HSE06 hybrid DFT gives an yttrium-for-zirconium substitution neighboring a tungsten-for-hafnium substitution (YZr–WHf) in ordered Hf<sub>0.5</sub>Zr<sub>0.5</sub>O<sub>2</sub> (Pc, No. 7) (atomically ordered alloy, global-minimum geometry for each charge state q) (remark: the supercell may bias an open shell's anisotropy; it may have changed its form; not checked against measurements) a change in defect formation energy at +2% biaxial strain in the (001) plane for charge state 0 of -111 meV.